First-principles data

With a collision-limit estimate on PBE0-D3(BJ), we obtain for the gas-phase reaction HfCl3(OSiH3) → HfCl3 + OSiH3 (remark: not checked against measurements) a log10 of an upper bound on the high-pressure rate constant in s⁻¹ at 200 °C of -43.5, a log10 of an upper bound on the high-pressure rate constant in s⁻¹ at 300 °C of -32.7 and a log10 of an upper bound on the high-pressure rate constant in s⁻¹ at 400 °C of -25.0. Calculations on the gas-phase reaction InMe2(hmds) → InMe2 + hmds (hmds: bis(trimethylsilyl)amido) with a collision-limit estimate on ωB97M(2)//PBE0-D3(BJ) (remark: not checked against measurements) yield a log10 of an upper bound on the high-pressure rate constant in s⁻¹ at 200 °C of -18.7, a log10 of an upper bound on the high-pressure rate constant in s⁻¹ at 300 °C of -11.8 and a log10 of an upper bound on the high-pressure rate constant in s⁻¹ at 400 °C of -6.9. Calculations on the gas-phase reaction Sn(thd)2 → Sn(thd) + thd (thd: 2,2,6,6-tetramethyl-3,5-heptanedionato) with a collision-limit estimate on ωB97M(2)//PBE0-D3(BJ) (remark: not checked against measurements) yield a log10 of an upper bound on the high-pressure rate constant in s⁻¹ at 200 °C of -19.8, a log10 of an upper bound on the high-pressure rate constant in s⁻¹ at 300 °C of -12.5 and a log10 of an upper bound on the high-pressure rate constant in s⁻¹ at 400 °C of -7.4. Calculations on the gas-phase reaction VBr4 → VBr3 + Br with a collision-limit estimate on ωB97M-V//PBE0-D3(BJ) (remark: not checked against measurements; unsure, as CCSD(T) disagrees; the program warned about an electronic state) yield a log10 of an upper bound on the high-pressure rate constant in s⁻¹ at 200 °C of -4.8, a log10 of an upper bound on the high-pressure rate constant in s⁻¹ at 300 °C of -1.0 and a log10 of an upper bound on the high-pressure rate constant in s⁻¹ at 400 °C of 1.8. With a collision-limit estimate on PBE0-D3(BJ), we obtain for the gas-phase reaction SiEt → Si + Et (remark: not checked against measurements) a log10 of an upper bound on the high-pressure rate constant in s⁻¹ at 200 °C of -13.1, a log10 of an upper bound on the high-pressure rate constant in s⁻¹ at 300 °C of -7.9 and a log10 of an upper bound on the high-pressure rate constant in s⁻¹ at 400 °C of -4.2. With a collision-limit estimate on r2SCAN-D4//PBE0-D3(BJ), we obtain for the gas-phase reaction ZnCl(acac) → Zn(acac) + Cl (acac: acetylacetonato) (remark: not checked against measurements) a log10 of an upper bound on the high-pressure rate constant in s⁻¹ at 200 °C of -32.0, a log10 of an upper bound on the high-pressure rate constant in s⁻¹ at 300 °C of -23.5 and a log10 of an upper bound on the high-pressure rate constant in s⁻¹ at 400 °C of -17.4. Calculations on the gas-phase reaction Li(OH) → Li + OH with a collision-limit estimate on r2SCAN-D4//PBE0-D3(BJ) (remark: not checked against measurements) yield a log10 of an upper bound on the high-pressure rate constant in s⁻¹ at 200 °C of -29.2, a log10 of an upper bound on the high-pressure rate constant in s⁻¹ at 300 °C of -21.3 and a log10 of an upper bound on the high-pressure rate constant in s⁻¹ at 400 °C of -15.8. With a collision-limit estimate on PBE0-D3(BJ), we obtain for the gas-phase reaction InCl2(NH2) → InCl(NH2) + Cl (remark: not checked against measurements) a log10 of an upper bound on the high-pressure rate constant in s⁻¹ at 200 °C of -23.7, a log10 of an upper bound on the high-pressure rate constant in s⁻¹ at 300 °C of -16.6 and a log10 of an upper bound on the high-pressure rate constant in s⁻¹ at 400 °C of -11.6. Calculations on the gas-phase reaction Cu(hfac)2(PMe3) → Cu(hfac)2 + PMe3 (hfac: hexafluoroacetylacetonato) with a collision-limit estimate on ωB97M-V//PBE0-D3(BJ) (remark: not checked against measurements) yield a log10 of an upper bound on the high-pressure rate constant in s⁻¹ at 200 °C of 8.1, a log10 of an upper bound on the high-pressure rate constant in s⁻¹ at 300 °C of 9.8 and a log10 of an upper bound on the high-pressure rate constant in s⁻¹ at 400 °C of 11.0. With a collision-limit estimate on ωB97M(2)//PBE0-D3(BJ), we obtain for the gas-phase reaction Zn(mmp)2 → Zn(mmp) + mmp (mmp: 1-methoxy-2-methyl-2-propoxo) (remark: not checked against measurements) a log10 of an upper bound on the high-pressure rate constant in s⁻¹ at 200 °C of -23.7, a log10 of an upper bound on the high-pressure rate constant in s⁻¹ at 300 °C of -15.8 and a log10 of an upper bound on the high-pressure rate constant in s⁻¹ at 400 °C of -10.3. Calculations on the gas-phase reaction Cr(CO)5(NH3) → Cr(CO)4(NH3) + CO with a collision-limit estimate on r2SCAN-D4//PBE0-D3(BJ) (remark: not checked against measurements) yield a log10 of an upper bound on the high-pressure rate constant in s⁻¹ at 200 °C of 0.6, a log10 of an upper bound on the high-pressure rate constant in s⁻¹ at 300 °C of 3.8 and a log10 of an upper bound on the high-pressure rate constant in s⁻¹ at 400 °C of 6.0. Calculations on the gas-phase reaction RhCp(CO)(thf) → RhCp(thf) + CO (thf: tetrahydrofuran) with a collision-limit estimate on r2SCAN-D4//PBE0-D3(BJ) (remark: not checked against measurements) yield a log10 of an upper bound on the high-pressure rate constant in s⁻¹ at 200 °C of -8.0, a log10 of an upper bound on the high-pressure rate constant in s⁻¹ at 300 °C of -3.3 and a log10 of an upper bound on the high-pressure rate constant in s⁻¹ at 400 °C of -0.1. With a collision-limit estimate on ωB97M-V//PBE0-D3(BJ), we obtain for the gas-phase reaction GaMe2(CH2Ph) → GaMe2 + CH2Ph (remark: not checked against measurements) a log10 of an upper bound on the high-pressure rate constant in s⁻¹ at 200 °C of -10.2, a log10 of an upper bound on the high-pressure rate constant in s⁻¹ at 300 °C of -5.1 and a log10 of an upper bound on the high-pressure rate constant in s⁻¹ at 400 °C of -1.4. With a collision-limit estimate on ωB97M-V//PBE0-D3(BJ), we obtain for the gas-phase reaction MnCp(CO)2(SMe2) → MnCp(CO)(SMe2) + CO (remark: not checked against measurements; unsure, as CCSD(T) disagrees) a log10 of an upper bound on the high-pressure rate constant in s⁻¹ at 200 °C of 3.1, a log10 of an upper bound on the high-pressure rate constant in s⁻¹ at 300 °C of 6.0 and a log10 of an upper bound on the high-pressure rate constant in s⁻¹ at 400 °C of 8.0. With a collision-limit estimate on CCSD(T)//PBE0-D3(BJ), we obtain for the gas-phase reaction AlEt3(CO) → AlEt3 + CO (remark: not checked against measurements; at the collision or kT/h limit) a log10 of an upper bound on the high-pressure rate constant in s⁻¹ at 200 °C of 13.0. With a collision-limit estimate on PBE0-D3(BJ), we obtain for the gas-phase reaction [SnH2]2 → 2 SnH2 (remark: not checked against measurements) a log10 of an upper bound on the high-pressure rate constant in s⁻¹ at 200 °C of -1.1, a log10 of an upper bound on the high-pressure rate constant in s⁻¹ at 300 °C of 2.0 and a log10 of an upper bound on the high-pressure rate constant in s⁻¹ at 400 °C of 4.2.